Within HSE06 hybrid DFT, migration of the O vacancy in monoclinic hafnium oxide (charge state +2) (remark: not checked against measurements) is found to have an Em (second-shortest jump, 2.57 Å) of 0.91 eV.